At the r²SCAN level, MoSn3S8 [R-3m] shows a lattice parameter a of 7.395 Å, a c-axis lattice parameter of 17.68 Å, a density of 4.215 g cm⁻³, a mean NN distance of 2.499 Å, a min. Sn–1NN distance of 2.587 Å and a distance from tin to the furthest atom in its first coordination sphere of 2.598 Å.